## Be2HgZnSe4 (Cm), (010) surface, 7.7 Å film
DFT-HSE06 results
average nearest-neighbor distance: 2.272 Å
slab thickness d between the centres of the outermost atoms: 6.779 Å
minimum distance between any two atoms: 2.165 Å

## LaCoC (P21/c), (010) surface, 9.3 Å film
HSE12s+SOC results
vacuum work function: 2.6 eV

## AgAlSe2 (#84), (1 0 1)-oriented surface, thickness t = 4.3 Å
DFT-HSE06 results
ionisation energy: 6.3 eV

## SrPdIn4 (#63)
r2SCAN+SOC results
E_f: -0.6 eV atom⁻¹

## V6Mo2Mn (#12)
DFT-HSE06 results
calculated energy gap: 0.0 eV

## Pt2PdNi3 (#5), substitutional Ga impurity at the Ni site (site 3 of 3), 1 in every 18 substituted
vdW-DF-cx results
density of electronic states g(E) within roughly 0.4 eV on either side of the Fermi level: 1.482 states/eV per atom
DOS spin polarization near EF: -41.20 %
net magnetic moment of the simulation cell (spin only): 14.93 μ_B
largest atomic spin magnetic moment: 0.741 μ_B

## 1T-SiTe2 (#164), substitutional Cd impurity at the Si site, 1 in every 9 substituted
DFT (LDA) results
remark: doubtful
density of electronic states g(E) within roughly 0.4 eV on either side of the Fermi level: 0.431 states/eV per atom

## W3MoSi2C6 (P3m1), neutral C vacancy (site 6 of 6), 48-atom cell, from the pure elements
DFT-HSE06 results
remark: doubtful: it includes the strain energy of another functional's geometry
formation energy: -0.2 eV

## Cu2InGaSe2Te2 (#5), (1 0 0)-oriented surface, thickness t = 5.9 Å
DFT-HSE06 results
average nearest-neighbor distance: 2.467 Å
slab thickness d between the centres of the outermost atoms: 5.549 Å
minimum distance between any two atoms: 2.307 Å

## rhombohedral Ba2BiTaO6, substitutional Nb impurity at the Ba site, 1 in every 6 substituted
DFT-PBEsol results
remark: doubtful
net magnetic moment of the simulation cell (spin only): 0.116 μ_B
largest atomic spin magnetic moment: 0.022 μ_B

## Fe5Ga (#65)
DFT-PBEsol results
bulk elastic modulus: 183 GPa

## Rb2KAg3Sb2 (#166), substitutional Na impurity at the K site, 1 in every 4 substituted
rSCAN results
remark: doubtful: it includes the strain energy of another functional's geometry
substitutional energy: 0.7 eV

## YSc4InN6 (#6)
HSE12s results
calculated widest band gap in the vicinity of the Fermi level: 1.704 eV
calculated energy gap between occupied and unoccupied states: 1.704 eV

## Cu3Au-type MnPt3
DFT-r2SCAN results
density of electronic states g(E) within roughly 0.4 eV on either side of the Fermi level: 0.661 states/eV per atom
DOS spin polarization near EF: 13.95 %
largest atomic spin magnetic moment: 3.982 μ_B
expt.: ordered moment = 3.6 μB (Cu3Au type, for Mn, 77 K, neutron diffraction and magnetization)

## ThIrSi3 (I4mm), (100) surface, 8.5 Å film
DFT-PBEsol results
vacuum work function: 4.1 eV

## CoPtNiAl (Cm)
PBEsol+DMFT results
largest persistent d-electron local moment in the paramagnet: 0.648 μ_B
largest instantaneous d-shell magnetic moment: 1.522 μ_B